According to r2SCAN on r2SCAN+rVV10 geometries, the adsorbed product of the step N-WCl4* + N2H4 → N-WCl3(NHNH2)* + HCl (earlier: WCl5 binds at N-H and loses Cl as HCl) on β-Si3N4 (0001) with surface densities of 6.0 nm⁻² for NH2 and 6.0 nm⁻² for NH (0.67 nm⁻² coverage) (remark: the product may have lower forms) has a change in vacuum level on adsorption (after minus before) of 1.41 eV. At the r2SCAN on r2SCAN+rVV10 geometries level, the adsorbed product of the step Si-H* + Ni(iPr-amd)2 → Si-Ni(iPr-amd)* + HiPr-amd (iPr-amd = N,N'-diisopropylacetamidinato) on silicon (100) surface in the 2×1 reconstruction with one hydrogen atom bonded to each dimer atom (0.85 nm⁻² coverage) (remark: the product may have lower forms) shows a change in vacuum level on adsorption (after minus before) of -1.00 eV. According to r2SCAN on r2SCAN+rVV10 geometries, intact adsorbed Hf(NMe2)4 on hydroxylated (-111) facet of m-HfO2 bearing 2.3 terminal and 2.3 bridging OH groups plus 2.3 adsorbed H2O per nm² (0.76 nm⁻² coverage) (remark: at best metastable, as a reacted form is lower; a bond of the surface opens) has a change in vacuum level on adsorption (after minus before) of -0.24 eV. According to r2SCAN on r2SCAN+rVV10 geometries, intact adsorbed SiMe2(NMe2)2 on clean GaAs(110) surface (0.74 nm⁻² coverage) has a change in vacuum level on adsorption (after minus before) of -1.05 eV. According to r2SCAN on r2SCAN+rVV10 geometries, the adsorbed product of the step TiCl4 → TiCl3* + Cl* on clean InP(110) surface (0.68 nm⁻² coverage) (remark: the product may have lower forms) has a change in vacuum level on adsorption (after minus before) of 0.27 eV. According to r2SCAN on r2SCAN+rVV10 geometries, intact adsorbed Mo(CO)6 on bare β-Ga2O3(010) (coverage 0.73 per nm²) (remark: the surface is metastable, as it has a lower form) has a change in vacuum level on adsorption (after minus before) of -0.73 eV. According to r2SCAN on r2SCAN+rVV10 geometries, intact adsorbed TaCl5 on clean AlN(10-10) surface (1.08 nm⁻² coverage) (remark: partly dissociated, with a bond stretched by over 18%; at best metastable, as a reacted form is lower) has a change in vacuum level on adsorption (after minus before) of 1.00 eV. At the r2SCAN on r2SCAN+rVV10 geometries level, reacted aniline (turned into C6H8N (with H from the slab, with no bond to the surface)) on α-Al2O3 with a hydroxylated (0001) facet carrying terminal OH at 5.1 nm⁻² and bridged OH at 5.1 nm⁻² (0.73 nm⁻² coverage) (remark: other products may be lower) shows a change in vacuum level on adsorption (after minus before) of -1.36 eV. At the r2SCAN on r2SCAN+rVV10 geometries level, intact adsorbed AlCl3 on bare Si0.5Ge0.5(100) in the p(2×2) buckled-dimer reconstruction (0.82 nm⁻² coverage) (remark: one random arrangement of the alloy) shows a change in vacuum level on adsorption (after minus before) of 0.54 eV. According to r2SCAN on r2SCAN+rVV10 geometries, intact adsorbed Hf(OiPr)4 on a-SiO2 with OH coverage of 4.1 nm⁻² (0.34 nm⁻² coverage) (remark: one small patch, and a learned potential made the glass; the surface is metastable, as it has a lower form; at best metastable, as a reacted form is lower) has a change in vacuum level on adsorption (after minus before) of -0.18 eV.